Simulation summary

Within r2SCAN, Zr2AgAl in P4/mmm is found to have a lattice parameter a of 3.065 Å, a c lattice constant of 8.248 Å, a calculated density of 6.802 g/cm3, an avg. NN distance rNN of 2.976 Å, a minimum first-shell distance around Ag of 3.021 Å and a longest Ag–neighbour distance in the first coordination sphere of 3.065 Å.

the Pd-Al compound Pd₃Al in Pm3̄m (lattice parameters set to Pd₃In values) was studied in PBEsol, where its average DOS within approximately ±0.2 eV of the Fermi level equals 0.882 states/eV per atom and its average electron speed at the Fermi level equals 3.224 10⁵ m/s.